[DFT-HSE06] scandium thiophosphate, neutral point defect V_S (site 2 of 4) in a sheet, 36-atom cell: calculated widest DOS gap near the Fermi level E_F = 2.401 eV, calculated energy of the lowest unoccupied state relative to the highest occupied state = 2.401 eV
[DFT-HSE06] In3 N2 P1 (Imm2), (100)-oriented surface, 7.4 Å film: VBM depth below vacuum = 5.60 eV
[DFT-r2SCAN] Ca1 Ga6 Ir1 (P4/mmm): V/N = 18.7 Å^3/atom
[DFT-HSE06] Cu1 Ge1 Sr1 (P6_3/mmc) (remark: doubtful: it includes the strain energy of another functional's geometry): formation energy from the elements = -0.41 eV per atom
[TM] monoclinic europous iodide: maximum spin magnetic moment on a single atom = 6.581 Bohr magnetons
[vdW-DF3-opt1] TiRh, (001) film, about 8 Å thick: WF = 4.59 eV
[r²SCAN+SOC] CaHfPd6 (P4/mmm), Na substituting for Ca, 1 in 4 (remark: doubtful: it includes the strain energy of another functional's geometry): substitution energy = 2.02 eV
[PBEsol+SOC] Ce1 Ge2 Pd2 (I4/mmm), point defect In_Ge, 25% In: density of states N(E) averaged over approximately E_F ± 0.4 eV = 1.952 states/eV per atom, total spin magnetic moment of the cell = 1.352 Bohr magnetons, maximum spin magnetic moment on a single atom = 0.620 Bohr magnetons, largest orbital moment magnitude on any atom = 0.661 Bohr magnetons
[DFT-HSE06] Mo1 N1 Ta1 (P4/nmm), (110)-oriented surface, 4.3 Å film (remark: doubtful: it includes the strain energy of another functional's geometry): specific surface energy = 2.50 J/m^2
[DFT (LDA)] As1 S1 Se6 Sn3 Ti1 (Cm), close pair (remark: doubtful: it includes the strain energy of another functional's geometry): E(pair) − E(isolated defects) = -0.483 eV
[DFT-PBEsol] H1 N2 P1 (P2_12_12_1), (100)-oriented surface, 9.3 Å film: slab thickness d between the centres of the outermost atoms = 8.495 Å, minimum distance between any two atoms = 1.031 Å
[DFT-HSE06] Ba3AlO5 (I4/mcm), Y substituting for Ba (10-fold site), 1 in 24: density of states N(E) averaged over approximately E_F ± 0.4 eV = 0.557 states/eV per atom
[DFT-HSE06] Fe5 Pd2 Pt5, film with its surfaces parallel to the (100) planes, about 12 Å thick (on the ordered crystal's own axes), with Mn for the outermost Fe: calculated band gap = 0.00 eV
[DFT-r2SCAN] Bi1 Fr1 Na2 (Pmmn): V/N = 42.3 Å^3/atom
[DFT-r2SCAN] As3 Ga5 Sb2 (I-4m2), (100)-oriented surface, 4.1 Å film: calculated band gap = 1.17 eV; vs measured: GaAs0.6Sb0.4 (alloy, F-43m): band gap = 0.95 eV (298 K, E0 transition; flash-evaporated films and bulk samples, optical measurement)
[DFT-PBEsol] Al3 Cu1 La3 Pd2 (P-62m), (10-10)-oriented surface, 12.5 Å film: WF = 2.64 eV
[r²SCAN+SOC] Ta4 Ti4 W3 (C2/m): density of states N(E) averaged over approximately E_F ± 0.4 eV = 1.038 states/eV per atom
[SevenNet-l3i5 (machine-learned potential)] BaCrS2 (P4/nmm), (100) surface, 4.5 Å film: specific surface energy = 0.41 J/m^2
[DFT-HSE06] FeBi2F8 (C2/m), (100) surface, 9.3 Å film: VBM depth below vacuum = 4.64 eV
[DFT-HSE06] Mo1 Si1 V1, film with its surfaces parallel to the (10-10) planes, about 12 Å thick (on the ordered crystal's own axes): density of states N(E) averaged over approximately E_F ± 0.2 eV = 0.495 states/eV per atom
[DFT-PBEsol] Au1 Cs1 Se1 Te2 (C2/c): hole conductivity effective mass (directional harmonic mean) = 0.383 m_0, Voigt–Reuss–Hill shear modulus = 6.40 GPa, Young's modulus E in the Hill approximation = 16.96 GPa, Poisson's ratio ν_H in the Hill approximation = 0.325, polycrystalline longitudinal elastic wave velocity v_l = 1.965 km/s
[vdW-DF-cx] MoRh2Al (P4/mmm), (110) surface, 7.9 Å film (remark: doubtful: it includes the strain energy of another functional's geometry): specific surface energy = 2.87 J/m^2
[PET-MAD-S 1.6 (machine-learned potential)] Al6 Pd5 (C2/m), (110)-oriented surface, 11.0 Å film: specific surface energy = 1.65 J/m^2
[r²SCAN+rVV10] Nb1 Se4 Te2 Ti2 (C2/m): mean separation ⟨d⟩ between tellurium and its 3 closest neighbors = 2.776 Å, mean separation ⟨d⟩ between selenium and its 3 closest neighbors = 2.570 Å
[DFT-PBEsol] Hf1 Mn1 Pd6 (P4/mmm), neutral point defect Pd_Mn, 32-atom cell: density of states N(E) averaged over approximately E_F ± 0.4 eV = 0.789 states/eV per atom, spin polarisation in the vicinity of the Fermi level = 6.23 %, total spin magnetic moment of the cell = 12.26 Bohr magnetons, maximum spin magnetic moment on a single atom = 3.961 Bohr magnetons
[DFT-r2SCAN] perovskite potassium vanadium trifluoride (Pm-3m), neutral point defect v_F, 40-atom cell, from the pure elements (remark: not the ground state): formation enthalpy = 6.31 eV
[r²SCAN+rVV10] Ge1 Sb4 Sn1 Te8 (Pm), neutral point defect V_Sb (site 2 of 4), 28-atom cell: calculated energy of the lowest unoccupied state relative to the highest occupied state = 0.000 eV
[DFT-r2SCAN] Co3 Cu4 (R3m): formation energy from the elements = 0.07 eV per atom
[rVV10] Pd1 S6 Ta2 (C2/m), point defect Se_S (site 2 of 3), 1 in 18: density of states N(E) averaged over approximately E_F ± 0.4 eV = 0.133 states/eV per atom
[DFT-HSE06] Si2 Ta2 Ti1 (P4/mbm): density of states N(E) averaged over approximately E_F ± 0.4 eV = 0.230 states/eV per atom
[LAK] cubic magnesium dioxide, point defect Br_Mg, 1 in 8 (remark: doubtful: it includes the strain energy of another functional's geometry): substitution energy = 10.28 eV
[DFT-PBEsol] diplutonium trioxide (P-3m1), (10-11)-oriented surface, 8.5 Å film (remark: doubtful): density of states N(E) averaged over approximately E_F ± 0.2 eV = 1.698 states/eV per atom, spin polarisation in the vicinity of the Fermi level = 99.78 %